Calculated properties

With r2SCAN (VASP), we obtain for In on Si's site at the quadruple Shockley stacking fault (4,4) on (0001) in SiC (P63mc) (4H polytype, Zhdanov numbers counted towards the Si face, charge -1) (remark: not checked against measurements; uncertain by about 0.01 eV from the potential step across the fault) a segregation energy (on the site nearest the fault plane, negative if bound, from the bulk's hexagonal site, from the side of the polar fault on which the guest's energy is lower) of 0.124 eV.